First-principles data

a-HfO2 with a surface OH coverage of 6.7 per nm², tetrakis(dimethylamido)hafnium adsorbed on a full inhibitor layer of butyltrihydroxysilane (bound by Si(nBu)(OH)3 + OH* → SiC4H11O3* + H2O; 4.2 per nm²), 1.19 nm² supercell, gas pressure 10 Pa by transition-state theory on r2SCAN+rVV10 (remark: not checked against measurements; one patch of a glass that a learned potential made; the reference layer relaxed to a lower form; with estimated vibrations) => log10 of the equilibrium fractional coverage by the intact molecule at 250 °C, ignoring reactions -8.9
clean ruthenium (0001) surface, reaction [C3H5O]* + Ru(tmm)(CO)3 → [C3H5O]Ru(tmm)(CO)2* + CO (Ru(tmm)(CO)3 = tricarbonyl(trimethylenemethane)ruthenium) at a full inhibitor layer of acetone (bound by acetone → C3H5O* + ½ H2; 4.4 per nm²), 1.57 nm² supercell, gas pressure 10 Pa by transition-state theory on r2SCAN+rVV10 (remark: not checked against measurements; from a constrained structure, not a true saddle; with estimated vibrations) => log10 A (s⁻¹), reaction from the adsorbed state, 250 °C 12.5, log10 of the rate constant from the adsorbed state in s⁻¹ at 250 °C -10.2
clean tungsten (110) surface, reaction MoCl5 → MoCl5* (between the inhibitors) at a full inhibitor layer of pinacolborane (bound by HBpin → BC6H12O2* + ½ H2; 2.7 per nm²), 1.48 nm² supercell, gas pressure 10 Pa by transition-state theory on r2SCAN+rVV10 (remark: not checked against measurements; each molecule is taken to wait as the bound ion; from a constrained structure, not a true saddle; the adsorbed precursor is ionized, so this holds only at about one per cell; the inhibitors move aside, over an unknown barrier; the top may be a constrained point on the way into the layer; with estimated vibrations) => log10 A (s⁻¹), reaction from the adsorbed state, 400 °C 12.2, log10 of the rate constant from the adsorbed state in s⁻¹ at 400 °C 3.7
clean rhodium (111) surface, bis(ethylcyclopentadienyl)ruthenium adsorbed on a full inhibitor layer of butanethiol (bound by BuSH → C4H9S* + ½ H2; 7.0 per nm²), 0.99 nm² periodic slab model by r2SCAN+rVV10 (remark: r2SCAN+rVV10's magnetism here may be an artefact) => shortest H···H distance between the molecule and an inhibitor 2.27 Å, elevation of the precursor's Ru above the highest non-hydrogen atom of the undisturbed layer 4.0 Å, net molecular charge in the adsorbed state (Bader partitioning) 0.00 e
clean copper (110) surface, reaction [C4H9S]* + HfCl4 → Cl* + [C4H9S]HfCl3 at a full inhibitor layer of butanethiol (bound by BuSH → C4H9S* + ½ H2; 5.6 per nm²), less one molecule per cell,, 1.08 nm² supercell, gas pressure 10 Pa by transition-state theory on rev-vdW-DF2//r2SCAN+rVV10 (remark: not checked against measurements; from a constrained structure, not a true saddle; the products lie above the transition state; the separated products may be too high; the top may be a constrained point on the way into the layer; with estimated vibrations) => log10 of the site-normalized net reaction rate in s⁻¹ at 150 °C, with competing channels neglected -4.9, log10 of the site-normalized net reaction rate in s⁻¹ at 250 °C, with competing channels neglected -3.9, log10 of the site-normalized net reaction rate in s⁻¹ at 350 °C, with competing channels neglected -3.3
clean TiN(100), tricarbonyl(trimethylenemethane)ruthenium adsorbed on a full inhibitor layer of 1-octanethiol (bound by OctSH → C8H17S* + ½ H2; 5.6 per nm²), 1.78 nm² periodic slab model by optB88-vdW//r2SCAN+rVV10 (remark: not checked against measurements) => adsorption energy for molecular (undissociated) adsorption, negative if favourable -0.42 eV
amorphous Al2O3 with 7.2 OH per nm² on which Ru(chd)(CO)3 has adsorbed as Ru(chd)(CO)2* with release of CO, reaction Ru(chd)(CO)2* + H2 → RuH(CO)2(chd·H)* (and then RuC8H10O2 leaves to the gas), 1.11 nm² supercell, gas pressure 10 Pa by transition-state theory on HSE06-D3(BJ)//r2SCAN+rVV10 (remark: not checked against measurements; an upper limit; one patch of a glass that a learned potential made; the path runs on past a lower product; the saddle covers only part of the step; the saddle may be that of another motion; the slab has a lower form; with estimated vibrations) => log10 of the site-normalized net reaction rate in s⁻¹ at 150 °C, with competing channels neglected -9.5, log10 of the site-normalized net reaction rate in s⁻¹ at 250 °C, with competing channels neglected -6.1, log10 of the site-normalized net reaction rate in s⁻¹ at 350 °C, with competing channels neglected -3.9, log10 of the site-normalized net reaction rate in s⁻¹ at 450 °C, with competing channels neglected -2.3
clean molybdenum (110) versus OH-terminated amorphous SiO2 (4.1 OH/nm²), initial uptake of AlCl3 with no inhibitor, p_precursor = 10 Pa by transition-state theory on optB88-vdW//r2SCAN+rVV10 (no better than guessing on published processes) (remark: r2SCAN+rVV10 missed its lab check on sticking probabilities; first steps on ideal surfaces, not a film's selectivity; one patch of a glass that a learned potential made; the reference surface relaxed to a lower form; the slab has a lower form; this approach missed its lab check on selectivity; uptake on Mo(110) may be too high; uptake on SiO2 may be too high) => lg of the substrate-to-substrate uptake rate ratio, Mo(110) divided by SiO2, T = 150 °C 0.0, lg of the substrate-to-substrate uptake rate ratio, Mo(110) divided by SiO2, T = 250 °C 0.0, lg of the substrate-to-substrate uptake rate ratio, Mo(110) divided by SiO2, T = 350 °C 0.0
(2×1)-reconstructed Si(100) with each dimer capped by one NH2 and one H (NH2 groups all on the same side of the row), reaction N-H* + Hf(NEtMe)4 → N-Hf(NEtMe)3* + HNEtMe (Hf(NEtMe)4 = tetrakis(ethylmethylamido)hafnium), 1.18 nm² supercell, gas pressure 10 Pa by transition-state theory on r2SCAN+rVV10 (remark: this method missed its lab check on sticking probabilities; crowded by its periodic images) => log10 of the site-normalized net reaction rate in s⁻¹ at 150 °C, with competing channels neglected 2.8, log10 of the site-normalized net reaction rate in s⁻¹ at 250 °C, with competing channels neglected 1.3, log10 of the site-normalized net reaction rate in s⁻¹ at 350 °C, with competing channels neglected 0.3, log10 of the site-normalized net reaction rate in s⁻¹ at 450 °C, with competing channels neglected -0.4
methylated amorphous SiO2 (a model of SiOCH), with 2.8 Si-CH3 and 1.4 OH per nm², reaction CCTBA → Co2(CO)5(C6H10)* + CO (CCTBA = dicobalt hexacarbonyl tert-butylacetylene) at a full inhibitor layer of (dimethylamino)trimethylsilane (bound by SiMe3(NMe2) + H* → SiC3H9* + C2H7N; 0.7 per nm²), 1.45 nm² cell, gas at 10 Pa by transition-state theory on r2SCAN+rVV10 (remark: not checked against measurements; one patch of a glass that a learned potential made; the slab may have a lower form; with estimated vibrations) => log10 of the site-normalized net reaction rate in s⁻¹ at 150 °C, with competing channels neglected -23.6, log10 of the site-normalized net reaction rate in s⁻¹ at 250 °C, with competing channels neglected -19.8, log10 of the site-normalized net reaction rate in s⁻¹ at 350 °C, with competing channels neglected -17.2
w-CoO(0001) with a bridging OH density of 5.7 × 10¹⁴ cm⁻² (Co native oxide model), reaction Ru(tmm)(CO)3 → C7H5O3Ru* + H* (by C-H scission, and then H2O leaves to the gas; Ru(tmm)(CO)3 = tricarbonyl(trimethylenemethane)ruthenium) at a full inhibitor layer of ethanol (bound by EtOH + OH* → C2H5O* + H2O; 5.7 per nm²), less one molecule per cell,, 1.40 nm² supercell, gas pressure 10 Pa by transition-state theory on HSE06-D3(BJ)//r2SCAN+rVV10 (remark: not checked against measurements; from a constrained structure, not a true saddle; the inhibitors move aside, over an unknown barrier; with estimated vibrations) => Arrhenius activation energy at 250 °C, relative to the adsorbed state 2.33 eV, log10 of the rate constant from the adsorbed state in s⁻¹ at 250 °C -9.5, log10 of the reactive uptake coefficient at 250 °C -24.2
hydroxylated monoclinic ZrO2(-111) with 4.5 bridging OH nm⁻², reaction O-H* + Ru(EtCp)(dmpd) → O-Ru(EtCp)* + Hdmpd (Ru(EtCp)(dmpd) = (2,4-dimethylpentadienyl)(ethylcyclopentadienyl)ruthenium), 1.33 nm² periodic slab model by r2SCAN+rVV10 (remark: not checked against measurements) => reaction energy from the separated reactants to the adsorbed products -0.48 eV, reaction energy from the separated reactants to the separated products 0.35 eV, energy cost of desorbing the volatile by-product 0.82 eV
amorphous Si3N4 with 4.3 NH2 and 4.3 NH per nm², reaction [C8H17O3P]H* + Hf(NMe2)4 → [C8H17O3P]Hf(NMe2)3* + HNMe2 (Hf(NMe2)4 = tetrakis(dimethylamido)hafnium) at a full inhibitor layer of octylphosphonic acid (bound by OctPO3H2 + NH2* → PC8H18O3* + NH3; 4.3 per nm²), less one molecule per cell,, 1.16 nm² cell by HSE06-D3(BJ)//r2SCAN+rVV10 (remark: not checked against measurements; from a constrained structure, not a true saddle; its edge-sharing tetrahedra may be unusually reactive; one patch of a glass that a learned potential made; the reference layer relaxed to a lower form; the slab has a lower form) => ΔE_TS (vs. separated reactants) 0.76 eV, activation barrier relative to the adsorbed state 1.43 eV
Si0.5Ge0.5(100)(2×1) at 1 ML H coverage (one H on each dimer atom), reaction Si-H* + Hf(NMe2)4 → Si-NMe2* + HfH(NMe2)3 (Hf(NMe2)4 = tetrakis(dimethylamido)hafnium), 1.22 nm² supercell, gas pressure 10 Pa by transition-state theory on r2SCAN+rVV10 (remark: this method missed its lab check on sticking probabilities; an approximate top, which may be no true saddle; one random arrangement of the alloy; with estimated vibrations) => log10 of the site-normalized net reaction rate in s⁻¹ at 150 °C, with competing channels neglected -5.3, log10 of the site-normalized net reaction rate in s⁻¹ at 250 °C, with competing channels neglected -5.0, log10 of the site-normalized net reaction rate in s⁻¹ at 350 °C, with competing channels neglected -4.8, log10 of the site-normalized net reaction rate in s⁻¹ at 450 °C, with competing channels neglected -4.6
clean WC(0001) (W-terminated), reaction MoO2Cl2 → MoOCl* + O* + Cl* (in which further bonds part too), 0.88 nm² periodic slab model by RPBE//r2SCAN+rVV10 (remark: not checked against measurements; other bonds change too) => ΔE_r for forming the adsorbed products from the non-interacting reactants, with the surface annealed -3.51 eV
clean cobalt (0001) surface, reaction CoCp(CO)2 → Co(C5H5)(CO)* + CO* (CoCp(CO)2 = dicarbonyl(cyclopentadienyl)cobalt) at a full inhibitor layer of (dimethylamino)trimethylsilane (bound by SiMe3(NMe2) → SiC5H14N* + ½ H2; 2.0 per nm²), 1.47 nm² supercell, gas pressure 10 Pa by transition-state theory on optB88-vdW//r2SCAN+rVV10 (remark: not checked against measurements; from a constrained structure, not a true saddle; with estimated vibrations) => Arrhenius activation energy at 250 °C, relative to the adsorbed state 0.32 eV, log10 of the rate constant from the adsorbed state in s⁻¹ at 250 °C 10.0, log10 k_r (reverse reaction, k_r in s⁻¹) at 250 °C 7.8, log₁₀ of the forward reaction rate per surface site (s⁻¹) at 250 °C, back reaction ignored 4.2
Ge(100)-(2×1):H with one H per dimer atom, AsH3 adsorbed, 1.28 nm² periodic slab model by optB88-vdW//r2SCAN+rVV10 (remark: not checked against measurements) => adsorption energy for molecular (undissociated) adsorption, negative if favourable -0.26 eV
Cu2O(100) with a bridging OH density of 5.6 nm⁻², as a model of the native oxide on Cu, reaction C2H5O* + H2O → EtOH + OH* at a full inhibitor layer of ethanol (bound by EtOH + OH* → C2H5O* + H2O; 5.6 per nm²), 1.43 nm² periodic slab model by rev-vdW-DF2//r2SCAN+rVV10 (remark: r2SCAN+rVV10 missed its lab check on layers' densities and losses; the gaseous product is hardly bound there) => reaction energy from the separated reactants to the adsorbed products 0.38 eV
amorphous MoO3 with 4.1 OH per nm² (a model of molybdenum's native oxide), reaction [C2H5O]* + HfCl4 → Cl* + [C2H5O]HfCl3 at a full inhibitor layer of ethanol (bound by EtOH + OH* → C2H5O* + H2O; 3.4 per nm²), 1.46 nm² cell, gas at 10 Pa by transition-state theory on optB88-vdW//r2SCAN+rVV10 (remark: not checked against measurements; one patch of a glass that a learned potential made; with estimated vibrations) => Arrhenius activation energy for product desorption into the gas phase at 250 °C 1.13 eV, base-10 logarithm of the product desorption rate constant in s⁻¹ at 250 °C 8.7
amorphous WO3 with 4.1 OH per nm² (a model of tungsten's native oxide), carrying the product of O-H* + MoCp2H2 → O-MoH2(C5H5)* + CpH, H2 adsorbed, 1.46 nm² supercell, gas pressure 10 Pa by transition-state theory on r2SCAN+rVV10 (remark: not checked against measurements; one patch of a glass that a learned potential made) => log10 of the equilibrium fractional coverage by the intact molecule at 250 °C, ignoring reactions -8.1
(0001) facet of wurtzite-type ZnO bearing 5.6 bridging hydroxyl (OH) groups per square nanometer, MoO2Cl2 adsorbed on a full inhibitor layer of aniline (bound by aniline + OH* → C6H6N* + H2O; 4.9 per nm²), less one molecule per cell,, 1.44 nm² periodic slab model by HSE06-D3(BJ)//r2SCAN+rVV10 (remark: not checked against measurements; includes a rearrangement of the surface; the polar slab has an unscreened field) => adsorption energy for molecular (undissociated) adsorption, negative if favourable -0.82 eV
(2×1) oxygen-covered Mo(110) surface (½ ML in threefold sites), tricarbonyl(trimethylenemethane)ruthenium adsorbed on a full inhibitor layer of aniline (bound by aniline → C6H6N* + ½ H2; 3.9 per nm²), 1.82 nm² periodic slab model by r2SCAN+rVV10 (remark: not checked against measurements) => adsorption energy for molecular (undissociated) adsorption, negative if favourable -0.47 eV
bare TiN(100) substrate compared with an amorphous Si3N4 substrate exposing 4.3 NH2 and 4.3 NH sites per nm², initial uptake of trihydrido(trimethylamine)aluminium with no inhibitor, p_precursor = 10 Pa by transition-state theory on rev-vdW-DF2//r2SCAN+rVV10 (no better than guessing on published processes) (remark: this method missed its lab check on sticking probabilities; first steps on ideal surfaces, not a film's selectivity; one patch of a glass that a learned potential made; the limits are for a further step that takes 1 s or no time; the slab has a lower form; this approach missed its lab check on selectivity; uptake on TiN(100) may be too high) => log₁₀ of uptake rate on TiN(100) over Si3N4 (lower limit, 350 °C) -2.3, log10 of the TiN(100)/Si3N4 uptake rate ratio, upper limit, at 350 °C 0.1